{"formula": "CN2OS2", "sg": "P212121", "case": "at 4 GPa", "xc": "HSE06+D3(BJ)", "V/N [Å3/atom]": 14}
{"formula": "Ga3 In2 P4 Sb1", "sg": "R3m", "xc": "SOGGA", "V/N [Å3/atom]": 24}